Computed values

| compound | case | method | remark | transition-state energy (relative to the separated reactants) [eV] | activation barrier (from the adsorbed state) [eV] | shift of the transition-state energy by the inhibitor (inhibited less uninhibited surface, each at its best site) [eV] |
|---|---|---|---|---|---|---|
| amorphous HfO2 with 6.7 OH per nm² | reaction HfCl4 → HfCl3* + Cl* at a full inhibitor layer of dichlorodimethylsilane (bound by SiMe2Cl2 + H* → SiC2H6Cl* + HCl; 3.3 per nm²), less one molecule per cell,, 1.19 nm² cell | rev-vdW-DF2//r2SCAN+rVV10 | not checked against measurements; an unconfirmed saddle; one patch of a glass that a learned potential made | 0.34 | 1.23 | 2.11 |